When hexagonal Ge3 Y5 [P6_3/mcm] (r²SCAN geometry) is calculated with r2SCAN meta-GGA, the average Fermi velocity is 2.44 ×10⁵ m/s.
When CsCl-type MgPd (r²SCAN geometry) is calculated with LAK + Boltzmann transport with a constant mean free path (remark: the same calculation in r2SCAN missed its lab check; the lattice has imaginary phonons at 295 K in one or more functionals), the nH(295 K) from the magnitude of the mean Hall coefficient is 11.2 ×10²² cm⁻³ and the μH/λ at 295 K (mean free path λ in nm) is 0.680 cm² V⁻¹ s⁻¹.
When dissociative electron attachment to gas-phase Si(O)H2 yielding Si(O)H⁻ + H is calculated with CCSD(T)//ωB97X-D3(BJ) (remark: not checked against measurements), the thermochemical threshold at 0 K is 1.50 eV.
We ran HSE06 hybrid DFT on a Ga vacancy near the interface of Al2O3 on GaN(0001) (depth 4.2 Å in GaN, interface 2 = N-polar (000-1) GaN meeting Al2O3, 4 N nearest neighbours) (remark: one site in one model; a metastable level; a broken-symmetry spin state; this method missed its lab check) and found that its Franck–Condon (vertical) charge transition level, +1 → 0, above the GaN valence band edge is 1.13 eV, its energy gained by relaxing the defect in charge state 0 from the geometry of charge state +1 is 0.41 eV, its Franck–Condon (vertical) charge transition level, 0 → +1, above the GaN valence band edge is 0.16 eV, its energy gained by relaxing the defect in charge state +1 from the geometry of charge state 0 is 0.56 eV and its 1D configuration coordinate offset ΔQ, charge states +1/0 is 2.0 amu^½ Å.